| compound | space group | case | theory | remark | result |
|---|---|---|---|---|---|
| antimony cluster (n = 2) on a bare GaAs(110) substrate | - | not reacted with the substrate | rev-vdW-DF2 | the same calculation in r2SCAN+rVV10 missed its lab check | total energy difference, heaped or upright configuration minus flat-lying configuration 0.94 eV |
| an O vacancy with added NH near the interface of orthorhombic Hf0.5Zr0.5O2(100) on amorphous SiO2 | - | 0.3 Å into the orthorhombic Hf0.5Zr0.5O2 from interface 1 | r²SCAN | one site in one model; shallow levels aren't counted; the passivant doesn't stay bonded at the defect; the defect moves or rebonds away from this site; includes a wider rearrangement of the stack; its depth differs with its charge | stable charge q for EF at the VBM of orthorhombic Hf₀.₅Zr₀.₅O₂ 5 e; thermodynamically stable charge state at EF = E_CBM of orthorhombic Hf₀.₅Zr₀.₅O₂ 0.00 e |
| free-standing Hf₀.₅Zr₀.₅O₂ slab (parent phase: polar orthorhombic Pca21, orientation: (001), cation layers: 6) | - | polar axis c, Hf and Zr in alternate planes, at +1.5% biaxial strain, bare, faces named by its polarization as cut | one-shot HSE06 on r2SCAN+rVV10 orbitals and geometries | not checked against measurements; the film left that phase as it relaxed, and what it became depends on the search; the k-mesh can miss a band edge | EA (positive polar face) 2.79 eV; electron affinity of the negative polar surface 2.79 eV |
| β-Ga₂O₃ | C2/m | Mn(Ga), uncharged, at the octahedral gallium position, 4 unpaired e⁻ | r²SCAN | - | distance between Mn and its 4th closest O neighbour 2.04 Å; spring constant along the line from manganese to the 4th closest oxygen atom 3.6 eV/Å²; distance between Mn and its 5th closest O neighbour 2.07 Å; spring constant along the line from manganese to the 5th closest oxygen atom 3.7 eV/Å²; distance between Mn and its 6th closest O neighbour 2.21 Å; spring constant along the line from manganese to the 6th closest oxygen atom 1.0 eV/Å² |
| gaseous SiH2MeCl | - | name: chloro(methyl)silane | G0W0@ωB97X-D3(BJ)//ωB97X-D3(BJ) | - | EB of occupied level 1 (numbered from the HOMO, degenerate levels grouped) 11.4 eV; EB of occupied level 2 (numbered from the HOMO, degenerate levels grouped) 11.6 eV; EB of occupied level 3 (numbered from the HOMO, degenerate levels grouped) 13.0 eV; EB of occupied level 4 (numbered from the HOMO, degenerate levels grouped) 13.3 eV; EB of occupied level 5 (numbered from the HOMO, degenerate levels grouped) 13.4 eV; EB of occupied level 6 (numbered from the HOMO, degenerate levels grouped) 15.0 eV |
| Ti-doped 4H-SiC (P6₃mc, 1.56% of C sites substituted, 7.6×10²⁰ cm⁻³) | - | r2SCAN cell dimensions of the dopant-free crystal, periodic neutral dopants, k site 4-fold coordinated by Si, local point group m, spin-orbit effects excluded | HSE06 on r2SCAN geometries | not checked against measurements | ΔE of the lowest split CBM level (doped minus undoped) -0.037 eV; spectral weight of the lowest level formed by splitting of the conduction band edge Ec 56 %; ΔEC on doping, 2nd-lowest sublevel of the split edge 0.372 eV; fraction of conduction-band-edge spectral weight in the second lowest of the split levels 19 % |
| interfacial N dangling bond backed by two Ga and one Al, with F added, in Si₃N₄ on the polar faces of Al₀.₂₅Ga₀.₇₅N | - | Si₃N₄/Al₀.₂₅Ga₀.₇₅N interface 2, nitrogen-polar (000-1) orientation of the Al₀.₂₅Ga₀.₇₅N, 1.1 Å into the Al₀.₂₅Ga₀.₇₅N | HSE06 | one site in one model | integrated spin density in charge state +2 0.00 μ_B; shortest bond length of the F atom, to N, charge state +2 1.441 Å; q_IAO(F), charge state +2 -0.23 e |
| tetragonal HfSiO₄ | I4₁/amd | Sc(Hf), charge 0, spin 1/2, about C1 symmetry, nucleus: Hf with 8 O at 2.07 to 2.30 Å, 2.16 Å from the atom with the most spin | HSE06 | a lower, rearranged state exists | spin density integrated over the atom's Voronoi cell -0.012 electrons; p-orbital spin population in the atom's PAW sphere -0.001 electrons; d-orbital spin population in the atom's PAW sphere -0.012 electrons |